We ran PET-OMat-S+D3(BJ) (machine-learned potential) on AuScBr4 in C2/m and found that its min. optical phonon freq. at Γ (imag. as negative) is -42.55 1/cm.
We ran PET-OMat-S+D3(BJ) (machine-learned potential) on MgBe2Zn3Se6 in P31m and found that its VRH shear modulus G is 29.72 GPa, its modulus of elasticity (Hill average) is 77.39 GPa, its elastic constant C11 is 106.6 GPa, its elastic constant C12 is 50.57 GPa, its elastic constant C13 is 37.07 GPa and its elastic constant C33 is 124.2 GPa.
When PbGe7 in P3m1 (+2% uniaxial strain along [0001], other dimensions held) is calculated with SevenNet-0 (machine-learned potential), the strain energy per atom is 1.902 meV atom⁻¹ and the longitudinal stress in uniaxial tension (+) or compression (−) is 1.127 GPa.
When Sn2Ge3S2Te3 in Cm is calculated with GGA-PBEsol, the calculated Eg (direct) is 0.216 eV.